Computed values

Ti₂NbC₂ in C2/c, monoclinic; r2SCAN; Bader partial charge averaged over Ti sites: 1.46 e; Bader partial charge averaged over Nb sites: 1.15 e; Bader partial charge averaged over C sites: -2.03 e
KLiBaCl₄ in P2₁/m, monoclinic; r2SCAN+rVV10 shifted to the HSE06 gap; direct absorption onset at α = 1 μm⁻¹: 6.75 eV; theoretical onset energy in excess of the band gap E_g: 0.35 eV; direct absorption onset at α = 10 μm⁻¹: 7.37 eV; α_direct at λ = 589 nm: 0.00 per μm; theoretical maximum power conversion efficiency of a 0.5 μm thick solar cell from direct absorption: 0.0 %